DFT results

We ran r2SCAN on an O vacancy near the interface of amorphous La2O3 on amorphous SiO2 (0.8 Å into the amorphous La2O3 from interface 2, total charge +1, reaction: H in the O vacancy → the vacancy + H on a nearby anion) (remark: one path at one site in one model; only H's modes are counted; not checked against measurements) and found that its vibrational zero-point term in the forward activation barrier for ¹H is -0.081 eV, its ZPE(TS) − ZPE(initial state), D isotope is -0.057 eV, its ΔE$_{ZPE}$,rev (H) is -0.155 eV, its ΔZPE‡_rev (D) is -0.110 eV, its zero-point energy of the products minus that of the reactants, with hydrogen is 0.074 eV and its zero-point energy correction to the reaction energy, with deuterium is 0.053 eV.
When an O vacancy near the SiO$_2$/Si$_{0.75}$Ge$_{0.25}$(001) interface, with Si$_{0.75}$Ge$_{0.25}$ strained to Si (0.9 Å into the Si0.75Ge0.25 from interface 1, total charge 0, reaction: Si-Si + H2O → Si-OH + H-Si) is calculated with r2SCAN (remark: one path at one site in one model; the bonds that change differ from those named; the reactants have a lower arrangement; only H's modes are counted, with one too many at the saddle; not checked against measurements), the vibrational zero-point term in the forward activation barrier for ¹H is -0.060 eV, the ZPE(TS) − ZPE(initial state), D isotope is -0.042 eV, the ΔE$_{ZPE}$,rev (H) is 0.045 eV and the ΔZPE‡_rev (D) is 0.032 eV.
We ran r2SCAN on V_O near the orthorhombic HfO$_2$(100)/amorphous Al$_2$O$_3$ interface (0.0 Å into the amorphous Al2O3 from interface 1, total charge +1, reaction: H in the O vacancy → the vacancy + H on a nearby anion) (remark: one path at one site in one model; the products have a lower arrangement; only H's modes are counted; not checked against measurements) and found that its vibrational zero-point term in the forward activation barrier for ¹H is -0.070 eV, its ZPE(TS) − ZPE(initial state), D isotope is -0.050 eV, its ΔE$_{ZPE}$,rev (H) is -0.125 eV, its ΔZPE‡_rev (D) is -0.088 eV, its zero-point energy of the products minus that of the reactants, with hydrogen is 0.054 eV and its zero-point energy correction to the reaction energy, with deuterium is 0.038 eV.
When an N vacancy near the interface of Al2SiO5 on GaN(0001) (0.8 Å into the GaN from interface 2, the N face, (000-1), of GaN against Al2SiO5, total charge +2, reaction: H in the N vacancy → the vacancy + H on a nearby anion) is calculated with r2SCAN (remark: one path at one site in one model; may include a change elsewhere in the stack; only H's modes are counted; not checked against measurements), the vibrational zero-point term in the forward activation barrier for ¹H is -0.027 eV, the ZPE(TS) − ZPE(initial state), D isotope is -0.019 eV, the ΔE$_{ZPE}$,rev (H) is -0.188 eV, the ΔZPE‡_rev (D) is -0.133 eV, the zero-point energy of the products minus that of the reactants, with hydrogen is 0.161 eV and the zero-point energy correction to the reaction energy, with deuterium is 0.114 eV.
We ran r2SCAN on a Ga dangling bond (backed by two As and one O) near the interface of Al2O3 on cation-terminated In0.5Ga0.5As(001) (0.5 Å into the In0.5Ga0.5As from interface 2, the lower cation-terminated (001) face of In0.5Ga0.5As against Al2O3, total charge 0, reaction: Ga-F + H2O → Ga-OH + HF) (remark: one path at one site in one model; an end point may not be fully relaxed; more than one step, with one saddle converged; the path dips below its start; the path dips below its end; only H's modes are counted; not checked against measurements) and found that its vibrational zero-point term in the forward activation barrier for ¹H is -0.049 eV, its ZPE(TS) − ZPE(initial state), D isotope is -0.035 eV, its ΔE$_{ZPE}$,rev (H) is -0.030 eV, its ΔZPE‡_rev (D) is -0.021 eV, its zero-point energy of the products minus that of the reactants, with hydrogen is -0.019 eV and its zero-point energy correction to the reaction energy, with deuterium is -0.014 eV.
We ran r2SCAN on a dangling-bond center As2O≡In• near the interface between Al$_2$O$_3$ and an In-terminated InAs(001) substrate (0.7 Å into the InAs from interface 2, the lower cation-terminated (001) face of InAs against Al2O3, total charge +1, reaction: In-H → bare In + H in a nearby bond) (remark: one path at one site in one model; may include a change elsewhere in the stack; only H's modes are counted, with one too many at the saddle; not checked against measurements) and found that its vibrational zero-point term in the forward activation barrier for ¹H is -0.025 eV, its ZPE(TS) − ZPE(initial state), D isotope is -0.017 eV, its ΔE$_{ZPE}$,rev (H) is -0.004 eV, its ΔZPE‡_rev (D) is -0.003 eV, its zero-point energy of the products minus that of the reactants, with hydrogen is -0.021 eV and its zero-point energy correction to the reaction energy, with deuterium is -0.015 eV.